According to r2SCAN meta-GGA, EuNaPO4 (Cmcm) has a c-axis electron effective mass of 0.46 m0, a me*[100] of 0.47 m0 and an electron effective mass along b of 0.48 m0.

At the r²SCAN+rVV10 level, CuAu-ordered AlCuSe2 shows a mean Bader basin volume V_Bader of Cu of 14.1 Å³, a mean Bader basin volume V_Bader of Al of 5.8 Å³ and a mean Bader basin volume V_Bader of Se of 32.6 Å³.

At the r²SCAN+U level, FeB2O4 (P-1) shows a highest spin moment in any atom-centred sphere of 3.48 μB and an E(best non-AM order) − E(best AM order) of -8.3 meV per magnetic atom.

At the HSE06 hybrid DFT level, ZnSn(BO3)2 (R-3) shows a theoretical Eg of 5.14 eV.

At the r²SCAN+rVV10 level, GaLa5Te4 (I4/m) shows a number of 5d electrons per lanthanum atom in filled states of 2.1, a La 5d-band center vs. EF (occupied states) of -2.66 eV, a number of 4f electrons per lanthanum atom in filled states of 0.2, a La 4f-band center vs. EF (occupied states) of -2.06 eV, a number of 4s electrons per gallium atom in filled states of 1.2 and a Ga 4s-band center vs. EF (occupied states) of -5.56 eV.

At the r2SCAN meta-GGA level, CaY5 (Cm) shows a highest spin moment in any atom-centred sphere of 0.36 μB.

At the r2SCAN meta-GGA level, Ca2MnIr4Ge3 (P-4m2) shows a d ln μ/d ln V of the magnetic moment μ of 0.48 and a bulk modulus B of 145 GPa.

At the r2SCAN meta-GGA level, CuY2Ge6 (Amm2) shows a crystallographic density Dx of 6.42 g/cm³.

According to r2SCAN meta-GGA, Al2Pt9Ta (P4/mmm) has an elastic shear modulus of 99.5 GPa, an elastic modulus (E) of 264 GPa, a Poisson's ratio of 0.33, a crystallographic density Dx of 18.3 g/cm³, a bulk modulus B of 253 GPa and a universal anisotropy index A^U of 0.29.

According to r²SCAN+rVV10, YLa2Cs3Se6 (C2/m) has a mean atomic volume of 34.5 Å³/atom.

At the HSE06 hybrid DFT level, ErTl3Br6 (C2) (remark: 4f levels left out) shows a theoretical Eg of 3.87 eV.

At the r2SCAN meta-GGA level, GaIn2Ba8 (C2/m) shows a mean atomic volume of 45.9 Å³/atom.